| Crystal | Case | Theory | Remark | Maximum host-atom displacement [Å] | Host deformation energy [eV] |
|---|---|---|---|---|---|
| interstitial B atom beneath the NbSi2(10-12) surface with Si termination | 1.0 B/nm², most stable site at depth ≤ 2.15 Å | rev-vdW-DF2 | - | 0.51 | 0.91 |
| subsurface interstitial Cl under the Si-terminated C49-TiSi2(021) surface | axes a < c < b, 1.2 Cl atoms/nm², most stable site up to 2.37 Å deep | rev-vdW-DF2 | the real surface would probably be partly covered by its own adatoms; metastable, as a structure with a displaced host atom lies over 1 eV lower | 1.15 | 3.97 |